{"formula": "GeIn2S4", "sg": "I-4m2", "xc": "r2SCAN", "density of states within about 0.2 eV of the Fermi level [states/eV per atom]": 0.122}
{"formula": "GaIn2N3", "sg": "Amm2", "xc": "PET-MAD-S 1.6 (machine-learned potential)", "formation energy [eV/atom]": -0.08}
{"formula": "Al5PtPd2", "sg": "I4/mmm", "xc": "PBEsol", "density of states within about 0.2 eV of the Fermi level [states/eV per atom]": 0.218, "shear modulus (Hill average) [GPa]": 61.42, "Young's modulus (Hill average) [GPa]": 162.3, "elastic constant C11 [GPa]": 231.0, "elastic constant C12 [GPa]": 114.3, "elastic constant C13 [GPa]": 122.6}
{"formula": "MnIrCoAl", "sg": "P4/nmm", "xc": "rVV10", "volume [Å³/atom]": 13.1}
{"formula": "La4NbAs2Te", "sg": "P2/m", "case": "on the lattice of La4SbAs2Te", "xc": "r2SCAN+SOC", "density of states within about 0.2 eV of the Fermi level [states/eV per atom]": 1.018}
{"formula": "beta-B2O3", "sg": "Cmc21", "xc": "HSE06@PBE", "calculated smallest direct gap [eV]": 10.84}
{"formula": "Ru5Nb2", "sg": "R-3m", "case": "in the Mo2Ru5 lattice", "xc": "r2SCAN+SOC", "density of states within about 0.2 eV of the Fermi level [states/eV per atom]": 1.169}
{"formula": "CBr2S4", "sg": "Pna21", "xc": "rMS-RPBEl", "calculated smallest direct gap [eV]": 2.308}
{"formula": "InRu4Mg5", "sg": "P4/mmm", "xc": "r2SCAN", "formation energy [eV/atom]": 0.15}
{"formula": "pyrite PtN2", "case": "(001) biaxial strain, ε = +1.6%", "xc": "LDA", "remark": "doubtful", "electron effective mass [m_e]": 0.52}
{"formula": "V2MgO2F8", "sg": "C2/m", "xc": "r2SCAN+D3(BJ)", "volume [Å³/atom]": 13.7}
{"formula": "C4H24F12N12Zr2", "sg": "P-1", "xc": "PET-MAD-S 1.6 (machine-learned potential)", "volume [Å³/atom]": 10.5}
{"formula": "Hg2PoTe", "sg": "P4/mmm", "case": "+3% strain along [110], no Poisson relaxation", "xc": "r2SCAN", "remark": "doubtful", "energy relative to the unstrained cell [meV/atom]": 6.411}
{"formula": "SrSiVSbO8", "sg": "P3", "xc": "HSE06", "remark": "doubtful", "hole mass (harmonic mean over directions) [m_e]": 2.851}
{"formula": "Zn4CdS2Se3", "sg": "R3m", "xc": "M05", "calculated band gap [eV]": 3.32}
{"formula": "γ-TiAl", "sg": "P4/mmm", "xc": "PET-OMAD-S (machine-learned potential)", "bulk modulus [GPa]": 107, "experiment": "TiAl (γ, P4/mmm): bulk modulus 110 GPa (298 K)"}